DFT results

PBE gives trigonal Cd$_2$MgO$_3$ in P-3m1, no. 164 (remark: without LO-TO splitting) a highest-frequency Γ mode without LO–TO splitting of 480 cm-1.